When ScTiP2 (space group R-3m) (at 20 GPa) is calculated with r²SCAN, the lattice parameter along the a axis is 3.467 Å, the lattice constant c is 17.19 Å, the theoretical density is 4.310 g/cm^3, the mean distance to the closest neighbouring atom is 2.440 Å, the shortest center-to-vertex distance in the Sc coordination polyhedron is 2.506 Å and the longest Sc bond length in the first coordination shell is 2.506 Å.
We ran r²SCAN on Be4CdTe5 (beryllium cadmium telluride) (space group I-4m2) and found that its lattice parameter along the a axis is 4.096 Å, its lattice constant c is 29.72 Å, its theoretical density is 5.237 g/cm^3 and its mean distance to the closest neighbouring atom is 2.500 Å.